First-principles data

| formula | symmetry | case | method | remark | result |
|---|---|---|---|---|---|
| orthorhombic TiAl2 | Pmmn, #59 | - | PBEsol+DMFT | - | computed bandgap energy 0.0 eV |
| orthorhombic BaCuGa2 | Cmcm, #63 | (001) surface plane, 10.6 Å film | r2SCAN | - | nearest-neighbor distance averaged over all atoms 2.659 Å; slab thickness between the outermost nuclei 8.904 Å; min. internuclear distance 2.358 Å |
| hexagonal Ba3In5 | P6_3/mmc, #194 | Ga-for-In substitution (3-fold site), 1 in 20 | HSE06 | - | ΔE_sub 0.2 eV |
| tetragonal Fe4Rh5Cu | P4/mmm, #123 | (101) surface plane, 8.8 Å film | HSE06 | - | average DOS within approximately ±0.2 eV of the Fermi level 0.196 states/eV per atom; spin polarisation of the electronic states near the Fermi level -2.41 %; largest local magnetic moment (spin contribution) 3.705 Bohr magnetons |
| monoclinic GaAl3N3P | Cm, #8 | Si-for-Ga substitution, 1 in 4 | HSE06 | doubtful: it includes the strain energy of another functional's geometry | ΔE_sub 1.4 eV |
| hexagonal Sc3CoAl3Sn2 | P-62m, #189 | (10-10) surface plane, 18.0 Å film | HSE06 | - | average DOS within approximately ±0.2 eV of the Fermi level 0.270 states/eV per atom |
| tetragonal Sc5AgSe8 | I-4m2, #119 | Lu-for-Sc substitution (4-fold site), 1 in 10 | HSE06 | - | computed width of the largest electronic gap close to E_F 2.137 eV; computed energy separation between the highest filled and lowest empty states 2.137 eV |
| TiPdGe | P-62m | Hf substituting for Ti, 11.1% Hf | r2SCAN | - | length of lattice vector a 6.614 Å; lattice constant c 3.735 Å; avg. dopant–NN distance (11 neighbors) 2.881 Å; volume change per atom 0.909 % |